Simulation summary

[DFT (r2SCAN)] interstitial O near the interface of SiO2 on 4H-SiC(11-20), 1.0 Å into the amorphous SiO2 from interface 2, bonded to 2 Si at charge +2, bonded to 2 Si at charge -2 (remark: one site in one model; shallow levels aren't counted; includes a wider rearrangement of the stack; its rebonding leaves an atom further out short of a bond; the defect moves or rebonds away from this site; its depth differs with its charge): stable charge state in the p-type limit (EF at the top of the 4H-SiC valence band) = 2 e, lowest-formation-energy charge state at the 4H-SiC conduction band minimum = -2 e